Calculations on Mg2RuO4 [P4122] with r²SCAN yield a specific heat capacity at constant volume cV (T = 298 K) of 0.599 J g⁻¹ K⁻¹. With r2SCAN+rVV10, we obtain for Rb2LuScS4 [P-3m1] a square root of the per-axis mean-square displacement (MSD) of Rb at 298 K of 0.115 Å, a square root of the per-axis mean-square displacement (MSD) of Lu at 298 K of 0.080 Å, a square root of the per-axis mean-square displacement (MSD) of Sc at 298 K of 0.088 Å and a square root of the per-axis mean-square displacement (MSD) of S at 298 K of 0.086 Å. Calculations on electrons in the conduction band of BaNi2S4 [P21/m] with HSE06+SOC yield a Seebeck coefficient α for a doping density of 1e+18/cm³ at 900 K of -700 μV K⁻¹, a Seebeck coefficient α for a doping density of 1e+19/cm³ at 900 K of -502 μV K⁻¹, a Seebeck coefficient α for a doping density of 1e+20/cm³ at 900 K of -306 μV K⁻¹ and a Seebeck coefficient α for a doping density of 1e+21/cm³ at 900 K of -125 μV K⁻¹. Calculations on In2O(PO4) [P-1] with r²SCAN yield a Raman shift Δν̃ of the most intense peak of 163 cm-1, a Raman peak area percent (strongest line) of 31, a Raman scattering efficiency of the most intense mode of 190 ×10⁻⁹ per cm per sr, a total Raman efficiency S_tot of 620 ×10⁻⁹ per cm per sr and an average electronic dielectric constant of 3.96.